DFT results

According to DFT (PBE), CuAu-I-type MnNi (3 GPa) (remark: doubtful: the run may have ended in a false, metastable or unconverged electronic or spin state) has a change in volume of -2.002 %.
At the DFT (PBEsol) level, CuAu-type In₀.₅Ga₀.₅As (3 GPa) shows a change in volume of -4.417 %.
According to DFT (PBEsol), EuGe2-type barium disilicide (2 GPa) has a change in volume of -3.300 %.
According to DFT (r2SCAN), phosgenite-type Pb₂CO₃Br₂ (7.5 GPa) has a change in volume of -11.61 %.
According to PBE+D3(BJ), Hf2ZrSe6 (P-31m) (at 1.5 GPa) has a change in volume of -3.781 %.
According to rev-vdW-DF2, Sn₄Si₄C₅Ge₃ (No. 156) (1.5 GPa) has a change in volume of -1.836 %.
At the DFT (PBE) level, hexagonal dicobalt germanide (No. 194) (6 GPa) shows a change in volume of -2.737 %.
At the DFT (PBEsol) level, AgCuCl₂ (No. 166) (12 GPa) shows a change in volume of -13.00 %.
According to DFT (PBEsol), ZrWO₅ (No. 107) (6 GPa) has a change in volume of -4.542 %.
At the DFT (PBEsol) level, W₄VN₅ (No. 87) (3 GPa) shows a change in volume of -0.851 %.
At the DFT (PBE) level, Co2PI (P-6m2) (at 15 GPa) shows a change in volume of -10.55 %.
At the DFT (r2SCAN) level, Zr₃WMo₂N₆ (No. 156) (5 GPa) shows a change in volume of -1.665 %.
At the DFT (PBEsol) level, Mg3Cd3Sb4 (P-42m) (at 6 GPa) shows a change in volume of -10.46 %.
At the DFT (r2SCAN) level, ordered HfW₀.₅Mo₁.₅N₃ (No. 156) (6 GPa) shows a change in volume of -1.772 %.
At the PBE+D3(BJ) level, HfTaSnS₆ (No. 156) (3 GPa) shows a change in volume of -6.277 %.
According to DFT (PBE), ScVPSb (No. 186) (5 GPa) has a change in volume of -4.321 %.
According to DFT (PBEsol), TaVO5 (I4mm) (at 6 GPa) has a change in volume of -3.926 %.
At the DFT (PBEsol) level, In₄AlBN₆ (No. 156) (12 GPa) shows a change in volume of -6.701 %.
According to DFT (PBE), CaMn₂Sb₂ (No. 164) (2 GPa) has a change in volume of -4.175 %.
At the DFT (PBEsol) level, TaC (tantalum carbide) (No. 156) (8 GPa) shows a change in volume of -3.165 %.
At the DFT (PBEsol) level, Gd₂Au₂GaP (No. 187) (6 GPa) shows a change in volume of -5.779 %.
According to DFT-LDA, ordered CoGe₀.₂₅Si₀.₇₅ (No. 146) (4 GPa) has a change in volume of -1.590 %.
According to PBE+D3(BJ), BiSbTe3 (R3m) (at 1.5 GPa) has a change in volume of -3.190 %.
At the DFT (PBEsol) level, Ba2TiZrO6 (P4/mmm) (at 4.5 GPa) shows a change in volume of -2.486 %.